Computed values

HSE06 on r2SCAN+rVV10 geometries gives a substrate-free ZrO2 film 5 cation layers thick, cut parallel to the (110) plane of the cubic Fm-3m crystal (bare, held to its symmetry) (remark: not checked against measurements; keeps its phase only while its symmetry is held) a specific surface energy (mean of both faces) of 1.52 J/m^2, an energy with respect to the bulk monoclinic (P21/c) phase of 863.8 meV per cation and an absolute difference in E_vac between the top and bottom surfaces of 0.00 eV.
PBEsol on r2SCAN+rVV10 geometries gives a substrate-free HfO2 film 2 cation layers thick, cut parallel to the (111) plane of the cubic Fm-3m crystal (bare) (remark: not checked against measurements) a specific surface energy (mean of both faces) of 1.01 J/m^2, an energy with respect to the bulk monoclinic (P21/c) phase of 897.0 meV per cation, an energy of the uncleaved crystal above the bulk monoclinic phase (space group P21/c) of 203.4 meV per cation and an absolute difference in E_vac between the top and bottom surfaces of 0.00 eV.
PBEsol on r2SCAN+rVV10 geometries predicts that a free-standing (111) film of 5 cation layers cut from polar orthorhombic (Pca21) Hf0.5Zr0.5O2 (polar axis c, Hf and Zr in alternate planes, in-plane lattice relaxed, with areas as cut, with 1 × (OH⁻ added on the positive face and H⁺ added on the negative face) per 45 Å² cell) (remark: not checked against measurements) has a specific surface energy (mean of both faces, relative to the crystal and free H2O at 0 K) of 0.89 J/m^2, a relative energy ΔE taking the bulk m-phase (P21/c) and isolated H2O at 0 K as zero of 306.1 meV per cation, an energy of the uncleaved crystal above the bulk monoclinic phase (space group P21/c) of 55.2 meV per cation and a ΔE_rxn per pair of charges added to the faces (clean-slab reference, H2O consumed, exothermic if negative) of -2.414 eV.
LDA on r2SCAN+rVV10 geometries gives the 12-cation-layer α-Al2O3(10-10) slab (corundum, R-3c) in vacuum (indexed on a 4.8 × 4.8 × 13.0 Å cell, at -2% biaxial strain, bare) (remark: not checked against measurements) a specific surface energy (mean of both faces, relative to the equally strained crystal) of 2.55 J/m^2, an energy relative to the bulk α (corundum, R-3c) phase without strain of 411.9 meV per cation, an energy of the equally strained crystal that it was cut from relative to the bulk α (corundum, R-3c) phase without strain of 20.0 meV per cation and an absolute difference in E_vac between the top and bottom surfaces of 0.00 eV.
HSE06 on r2SCAN+rVV10 geometries gives an isolated MgO(100) slab of 4 cation planes built from the B1 (Fm-3m) phase (bare) (remark: not checked against measurements) a specific surface energy (mean of both faces) of 0.98 J/m^2, an energy relative to the bulk rock salt (Fm-3m) phase of 267.1 meV per cation and an absolute difference in E_vac between the top and bottom surfaces of 0.00 eV.
r2SCAN+rVV10 gives a freestanding rutile-type TiO2 (P42/mnm) nanosheet with (001) faces and a thickness of 3 cation layers (bare, held to its symmetry) (remark: not checked against measurements; keeps its phase only while its symmetry is held) a specific surface energy (mean of both faces) of 2.42 J/m^2, an energy relative to the most stable structure found for this film of 324 meV per cation and an absolute difference in E_vac between the top and bottom surfaces of 0.00 eV.